DFT results

## MgCN2 (space group R-3m, no. 166)
r²SCANh, of the electrons alone, at long wavelengths results
birefringence: 0.491
refractive index: 1.777

## Ga2NiMn2B2 (space group P2/m, no. 10)
DFT (r2SCAN) results
formation energy: -0.26 eV per atom

## MgGaAlSiN4 (space group Pc)
the Bethe-Salpeter equation (on r²SCAN's bands) results
binding energy of the lowest singlet exciton by the Bethe-Salpeter equation: 0.202 eV
height of the first bright exciton above the lowest singlet: 0.000 meV
separation of the lowest singlet from the first that isn't dark: 0.000 meV
total oscillator strength of the first bright exciton: 0.55 per nm³
best-polarised oscillator strength of the first bright exciton: 1.7 per nm³

## NbTaScCaO3N3 (space group R3, no. 146)
hybrid DFT (HSE06) results
remark: without LO-TO splitting
highest zone-center phonon: 942 cm⁻¹